Compound	Space group	Functional	Remark	Formation energy per atom [eV atom⁻¹]
TiIr2	#63	HSE	doubtful: it includes the strain energy of another functional's geometry	-0.66
LaV2	#191	HSE	not the ground state; doubtful: it relaxed to a cell whose proportions differ from the given one's by over 8%	0.90